DFT results

Task: estimate the DFT (PBEsol) result for Fe1 Se6 Sr2 W1 (space group Fm-3m, cubic).
Answer: calculated density 6.166 g/cm³, mean nearest-neighbor separation 2.655 Å, lattice constant a 9.856 Å and mean distance between the tungsten site and the 6 closest atoms 2.486 Å

Task: estimate the rev-vdW-DF2 result for K1 La1 Nb1 O6 Ti1 (space group F-43m, cubic).
Answer: density of states within about 0.2 eV of the Fermi energy 0.224 states/eV per atom

Q: What does DFT (r2SCAN) give for ordered NaIn0.5Ga0.5Te2 (space group Pmm2, orthorhombic)?
A: The volume per atom is 36 Å³/atom.

Q: What does DFT (r2SCAN) give for Ge6 Se5 Te1 (space group C2/m, monoclinic)?
A: The computed band gap is 0.2 eV.

Q: What does LDA+U give for Cl5 Mn1 Sc1 (space group C2/c, monoclinic) (90° spin spiral) (remark: doubtful: it relaxed to a cell whose proportions differ from the given one's by over 8%)?
A: The maximum site-projected spin moment is 4.514 μ_B and the energy relative to the ferromagnetically initialized state is -1.549 meV per Mn atom.

Q: What does HISS give for ordered Hf0.25Zr0.25Ti0.5SSe (space group C2/m, monoclinic) (3 GPa)?
A: The computed minimum vertical band gap is 0.586 eV.

Q: What does DFT (r2SCAN) give for Al8P2As4BiSb (space group I-42m) (on the lattice of Ga8P2As4BiSb)?
A: The computed minimum vertical band gap is 1.177 eV.

Q: What does DFT (PBEsol) give for Ni3Sb (space group P63/mmc)?
A: The compression modulus is 193 GPa.